{"compound": "Sc2AsSe", "space_group": "C2/m, no. 12", "method": "SCAN", "density of states N(E) averaged over approximately EF ± 0.4 eV [states/eV per atom]": 0.409}
{"compound": "NiAl2", "space_group": "Fm-3m", "method": "DFT (LDA)", "density of states N(E) averaged over approximately EF ± 0.4 eV [states/eV per atom]": 0.439, "largest normal-mode wavenumber at the simulation cell's Brillouin-zone center [cm^-1]": 344.4}
{"compound": "TiSn3Se8", "space_group": "P2/m, no. 10", "system": "+1.2% axial strain in the [100] direction", "method": "rVV10", "density of states N(E) averaged over approximately EF ± 0.4 eV [states/eV per atom]": 0.362, "elastic strain energy [meV per atom]": 0.876, "σ (uniaxial, tension positive) [GPa]": 0.918}
{"compound": "CaNbO3", "space_group": "I4/mcm, no. 140", "method": "r²SCAN+rVV10", "density of states N(E) averaged over approximately EF ± 0.4 eV [states/eV per atom]": 0.308}
{"compound": "CaZn2Bi2", "space_group": "C2/m, no. 12", "method": "DFT-r2SCAN", "density of states N(E) averaged over approximately EF ± 0.4 eV [states/eV per atom]": 0.062}
{"compound": "PdAlSn", "space_group": "F-43m, no. 216", "method": "DFT-HSE06", "density of states N(E) averaged over approximately EF ± 0.4 eV [states/eV per atom]": 0.267}
{"compound": "HfTiPd6Zn4", "space_group": "I4/mmm, no. 139", "method": "r²SCAN+D3(BJ)", "density of states N(E) averaged over approximately EF ± 0.4 eV [states/eV per atom]": 0.484}
{"compound": "V", "space_group": "Im-3m", "method": "LDA (VWN)", "density of states N(E) averaged over approximately EF ± 0.4 eV [states/eV per atom]": 1.687}
{"compound": "hcp Ca", "method": "SCAN", "density of states N(E) averaged over approximately EF ± 0.4 eV [states/eV per atom]": 1.300}
{"compound": "TiMo3S2Se6", "space_group": "P3m1", "system": "-1.5% biaxial strain in the (0001) plane", "method": "vdW-DF3-opt1", "density of states N(E) averaged over approximately EF ± 0.4 eV [states/eV per atom]": 0.171}
{"compound": "Zr4Ta4Se3S", "space_group": "I4mm, no. 107", "method": "DFT-r2SCAN", "density of states N(E) averaged over approximately EF ± 0.4 eV [states/eV per atom]": 0.482}
{"compound": "Mn3MoS8", "space_group": "R-3m, no. 166", "method": "r²SCAN+rVV10", "density of states N(E) averaged over approximately EF ± 0.4 eV [states/eV per atom]": 0.302, "spin polarization ratio near the Fermi energy [%]": 68.91, "largest normal-mode wavenumber at the simulation cell's Brillouin-zone center [cm^-1]": 359.5, "highest spin magnetic moment among all atomic sites [μ_B]": 3.256}